DFT-r2SCAN predicts that cubic TlUO₃ [Pm3̄m] has a net magnetization of 0.00 μB per atom.
r²SCAN, with independent particles predicts that tetragonal Zr₄FePt [I422] has an extinction coefficient k of the film at 365 nm of 2.69 and a n (film, λ = 365 nm) of 2.05.
Boltzmann equation in r²SCAN, with Pt's mass set to 12 gives orthorhombic Gd₇Pt₂Te₂ [Imm2] (temperature: 300, mass of: Pt, mass: 12.0) (remark: without scattering by electrons or spins; metallic, and in good metals electrons carry most of the heat; the lattice part leaves out scattering by electrons, so may be too high) a κ_L along b at room temperature (r2SCAN, phonon BTE, modified mass for one element) of 1.21 W/m·K and a κ_L along c at room temperature (r2SCAN BTE, mass of one atomic species changed) of 1.18 W/m·K.
strained cells' stresses (r²SCAN+rVV10) gives Rb2Sn2S3 [I213] a longitudinal elastic modulus (AMSET input) of 18 GPa.
r²SCAN+rVV10 gives the (001) surface of CaY2Se2S2 [P2/m] a surface energy σ of 0.67 J/m2.
DFT-HSE06 predicts that ScMo2O6 [P21/c] has a calculated band gap E_g of 0.00 eV.
DFT-r2SCAN gives cubic Sc₃MgN [Pm3̄m] a volume per atom of 18.4 Å3/atom.
Boltzmann equation in the hybrid HSE06 gives monoclinic Cu₂HgGeSeS₃ [Cm] (temperature: 300) a direction-averaged lattice thermal conductivity κ_lat at room temperature from the HSE06 phonon BTE of 2.04 W/m·K, a min. principal κ_L (300 K, BTE, HSE06) of 1.49 W/m·K, a κ_L,max/κ_L,min at room temperature (HSE06, BTE) of 1.65, an average phonon linewidth-to-frequency ratio at room temperature from the Boltzmann transport equation with HSE06 of 3.60 % and a relative coherence contribution to the lattice thermal conductivity at room temperature (BTE, HSE06) of 5.06 %.